Calculated properties

[HSE] CaMgGeO4 olivine: calculated band-gap energy = 5.60 eV
[r²SCAN] BaLaCuS3 (Pnma): LTC in the direction of easiest heat flow at 300 K from the phonon Boltzmann equation at the r2SCAN level = 2.23 W/(m K)
[Boltzmann equation in r2SCAN] BaMg2Sb2O8 (R-3): r2SCAN BTE coherent share of κ_lat at 300 K = 37.35 %, ratio of κL in the most conductive direction to that in the least conductive at 300 K (Boltzmann transport, r²SCAN) = 1.52, smallest principal value of the lattice thermal conductivity tensor at 300 K from the Boltzmann transport equation with r²SCAN = 0.93 W/(m K), r2SCAN BTE mode-averaged phonon linewidth normalized by frequency at 300 K = 7.52 %, isotropic average of the lattice thermal conductivity at 300 K at the r2SCAN level = 1.25 W/(m K)
[DD-r2SCANH with spin-orbit coupling] Ba2BiInS5 (Cmc21): smallest vertical gap relative to the band gap Eg, both from DD-r2SCANH = 0.43 eV
[Boltzmann transport at a constant relaxation time (r2SCAN's bands fitted to HSE06's, with spin-orbit coupling)] BiSb3Te6 (R3m), temperature: 300, bands: hse06: S (undoped, T = 300 K) = 194 μV/K
[r2SCAN+rVV10] ScTe3 (P21/m): crystallographic density Dx = 5.94 g/cm^3, energy relative to the most stable decomposition products = 99 meV/atom, cohesive energy = 3.73 eV/atom, DOS at the Fermi level = 0.29 per eV per atom
[r2SCAN+rVV10] MgCd2ZnSe4 (I-4): calculated band-gap energy = 1.72 eV
[Boltzmann equation in r2SCAN] Be2SnSiP4 (I-4): r2SCAN BTE coherent share of κ_lat at 300 K = 0.19 %, κL,max/κL,min (r2SCAN, 300 K) = 1.25, lattice thermal conductivity along the least conductive direction at 300 K (r2SCAN) = 36.89 W/(m K), mean fractional phonon linewidth ⟨Γ/ω⟩ at T = 300 K from r²SCAN = 0.3 %, mean κ_lat at T = 300 K obtained by solving the phonon Boltzmann equation with r2SCAN force constants = 43.14 W/(m K)
[HSE] Rb2Al2Sb2O7 (P-3m1): calculated direct gap Eg^dir = 4.79 eV
[r²SCAN] ZrTa2C2 (R-3m), (01-18) surface: surface formation energy = 2.60 J m-2
[r²SCAN] Zr4GeTe3 (Pm-3m): magnetic moment per atom = 0.00 μB per atom
[Boltzmann equation in r2SCAN+rVV10] ErOBr (P4/nmm): r2SCAN BTE coherent share of κ_lat at 300 K = 1.50 %, ratio of κL in the most conductive direction to that in the least conductive at 300 K (Boltzmann transport, r²SCAN) = 10.66, smallest principal value of the lattice thermal conductivity tensor at 300 K from the Boltzmann transport equation with r²SCAN = 0.90 W/(m K), r2SCAN BTE mode-averaged phonon linewidth normalized by frequency at 300 K = 1.40 %, direction-averaged lattice thermal conductivity κL at 300 K from dispersion-corrected r2SCAN = 6.69 W/(m K)